Computed values

At the MACE-MPA-0 (machine-learned potential) level, Al1 Co2 Cu5 (Pmm2) shows a shear modulus (Hill average) of 54.18 GPa, a Young's modulus (Hill average) of 143.8 GPa, a Poisson's ratio (Hill average) of 0.327, a longitudinal speed of sound in a polycrystal of 5.085 km/s, a transverse speed of sound in a polycrystal of 2.579 km/s and an elastic Debye temperature of 378.2 K.
According to PET-OMat-S (machine-learned potential), Br2 Cl4 Rb2 Ti1 (I4/mmm) has a shear modulus (Hill average) of 4.76 GPa, a Young's modulus (Hill average) of 12.30 GPa, an elastic constant C11 of 17.70 GPa, an elastic constant C12 of 5.33 GPa, an elastic constant C13 of 7.36 GPa and an elastic constant C33 of 13.50 GPa.
At the PET-MAD-S 1.6 (machine-learned potential) level, C1 Ga1 Ti2 (R3m) shows a shear modulus (Hill average) of 95.94 GPa, a Young's modulus (Hill average) of 232.9 GPa, an elastic constant C11 of 274.6 GPa, an elastic constant C12 of 71.38 GPa, an elastic constant C13 of 69.03 GPa and an elastic constant C33 of 253.1 GPa.
According to rev-vdW-DF2, La4SiGeBr4 (P2/m) has a shear modulus (Hill average) of 13.75 GPa, a Young's modulus (Hill average) of 34.94 GPa, a highest zone-centre vibration of the computed cell of 259.0 cm⁻¹, an energy of mixing from La2SiBr2 and La2GeBr2 in the R-3m structure of 0.006 meV/atom and a Poisson's ratio (Hill average) of 0.271.